P-3m1 NiTe2(0001) on R-3 CrCl3(0001) was studied in r²SCAN+rVV10 (remark: this method failed a lab check: work of separation), where its work of separation equals 0.25 J/m².
a film of rhombohedral Ni₃S₂(101̄1) on orthorhombic SrBi₂Ta₂O₉(100) was studied in r²SCAN+rVV10 (remark: this method failed a lab check: work of separation), where its work of separation equals 0.84 J/m².
β-W(110)/monoclinic As₂Se₃(010) was studied in r²SCAN+rVV10 with HSE06 band edges (remark: this method failed a lab check: a barrier's change between two metals on one substrate), where its electron barrier equals 0.93 eV and its hole barrier equals 1.03 eV.
a film of 1T'-MoTe₂(001) on orthorhombic Ni₃B(001) was studied in r²SCAN+rVV10, where its work of separation equals 1.43 J/m², its shortest distance across equals 2.41 Å and its contact potential equals -0.42 eV.
PtSeTe on HfSe2 was studied in r²SCAN+rVV10 (remark: unreliable, as it has next to no gap), where its binding energy equals 14.28 meV/Å², its spacing equals 3.613 Å and its interface dipole equals -0.15 eV.
Within r²SCAN+rVV10 with HSE06 band edges, pyrochlore Bi₂Ir₂O₇(100)/tetragonal CaHCl(001) (remark: this method failed a lab check: a barrier's change between two metals on one substrate) is found to have an electron barrier of 2.71 eV and a hole barrier of 2.22 eV.
Within r²SCAN with HSE06 band edges, the interface between NbRh₃ and ZnS(110) (remark: this method failed its lab check) is found to have an electron barrier of 1.30 eV and a hole barrier of 2.06 eV.
Within r²SCAN+rVV10 with HSE06 band edges, rhombohedral B(112̄0) on rhombohedral AlF₃(112̄0) is found to have a valence offset (film less substrate) of 8.30 eV and a conduction offset (film less substrate) of -0.40 eV.
a film of β-Mo₂N(001) on cubic ZrO₂(111) was studied in r²SCAN+rVV10 (remark: this method failed a lab check: work of separation), where its work of separation equals 1.95 J/m².
the GaN–amorphous Al₀.₉Ti₀.₁O₁.₅₅ interface was studied in r²SCAN with hybrid band edges (remark: a learned potential made the glass), where its hole barrier equals 1.332 eV.
a film of L12 VRh₃(110) on monoclinic Ta₆S(101̄) was studied in r²SCAN+rVV10, where its work of separation equals 4.79 J/m², its shortest distance across equals 2.29 Å and its contact potential equals 0.42 eV.
an InₓGa₁₋ₓP (x = 0.8125)/InP heterostructure, (001) orientation, at the in-plane lattice constant of AlAs₀.₅₆₂₅Sb₀.₄₃₇₅ was studied in HSE06 + SOC, where its electron barrier from the first layer into the second equals -0.056 eV, its hole barrier from the first layer into the second equals 0.070 eV, its calculated first layer's gap equals 1.371 eV and its calculated second layer's gap equals 1.385 eV.
Ccce AuSn4(010) on Imma SiB3(100) was studied in r²SCAN+rVV10 with HSE06 band edges (remark: this method failed a lab check: a barrier's change between two metals on one substrate), where its electron barrier equals 0.65 eV and its hole barrier equals 1.53 eV.
amorphous Hf0.7Mg0.3O1.7 on 4H-SiC was studied in r²SCAN with hybrid band edges (remark: a learned potential made the glass), where its hole barrier equals 2.07 eV.
a Be₃Mg gate electrode on amorphous HfO₂ was studied in r2SCAN (remark: a learned potential made the glass; this method failed a lab check: effective work function on HfO₂), where its effective work function equals 3.322 eV.
a film of tetragonal Bi₂OS₂(001) on rhombohedral Ba₃Nb₂O₈(011̄2) was studied in r²SCAN+rVV10, where its work of separation equals 0.45 J/m², its shortest distance across equals 2.54 Å and its interface dipole equals 0.93 eV.
the interface between Hf₂Si and Si(100), with P segregated at the interface was studied in r2SCAN, where its interface energy equals 0.94 J/m².
Within r²SCAN+rVV10, a film of hexagonal Tc(101̄0) on trigonal Ag₂BaS₂(101̄1) is found to have a shortest distance across of 2.43 Å and an interface dipole of 1.92 eV.
Within HSE06, In in place of Si at the interface of TiSi(001) on Si(111) (1.95×10¹⁴ per cm²) (remark: a nearly equal site gives another shift; an idealized interface; the same calculation in r2SCAN failed its lab check) is found to have an electron barrier of 0.72 eV and a hole barrier of 0.43 eV.
a film of cubic SrHg(110) on cubic CdS(110) was studied in r²SCAN+rVV10 (remark: this method failed a lab check: work of separation), where its work of separation equals 1.51 J/m².
Within r²SCAN+rVV10, amorphous SiO2 on Si(001), slab 1 of 3 (remark: not checked against measurements) is found to have an electronic permittivity of the film along the normal of 2.17.
largely disordered Al3Be on amorphous ZrO2 with 7 O/nm² between them was studied in r2SCAN (remark: a learned potential made the glass; this method failed its lab check), where its effective work function equals 3.608 eV.
Within r²SCAN+rVV10, I4/mmm BaO2(001) on Pm-3m BaSnO3(100) is found to have a work of separation of 0.72 J/m², a shortest distance across of 2.50 Å and an interface dipole of -0.77 eV.
Within r2SCAN, WN on AlGaN2(0001) is found to have an interface energy of -0.37 J/m².
Within r²SCAN+rVV10 with HSE06 band edges, Fm-3m TiC(100) on R3m InSe(0001) (remark: this method failed a lab check: a barrier's change between two metals on one substrate) is found to have an electron barrier of 0.02 eV and a hole barrier of 1.11 eV.
Within r²SCAN+rVV10, a film of perovskite GdGaO₃(001) on cubic PoO₂(110) is found to have a work of separation of 1.40 J/m², a shortest distance across of 2.28 Å and an interface dipole of 1.43 eV.
Within r²SCAN+rVV10, a film of orthorhombic Fe₃Al₂Si₄(001) on rhombohedral MgCN₂(011̄2) (remark: this method failed a lab check: work of separation) is found to have a work of separation of 1.08 J/m².
F-43m GaN(110) on F-43m SiC(110) was studied in r²SCAN+rVV10, where its work of separation equals 6.00 J/m², its shortest distance across equals 1.79 Å and its interface dipole equals -0.97 eV.
Sn in place of In at the interface of TiN(001) on InP(001) (1.43×10¹⁴ per cm²) was studied in HSE06 (remark: the Fermi level reaches a band edge; an idealized interface; the same calculation in r2SCAN failed its lab check on Si and Ge), where its electron barrier equals 0.11 eV and its hole barrier equals 1.24 eV.
Within r²SCAN+rVV10 with HSE06 band edges, Ga(010) on Sc2Si2O7(110) (thortveitite structure) is found to have an electron barrier of 1.97 eV.
Within a dielectric-dependent hybrid + SOC, β-AlIn0.5Ga0.5O3/β-Ga2O3 on β-AlIn0.5Ga0.5O3(010) (remark: this method failed a lab check: barrier for holes) is found to have a hole barrier from the first layer into the second of -0.080 eV.
a bilayer with GeBi₂Te₄ on top of PtSe₂ was studied in r²SCAN+rVV10, where its binding energy equals 14.99 meV/Å², its spacing equals 3.465 Å and its interface dipole equals -0.132 eV.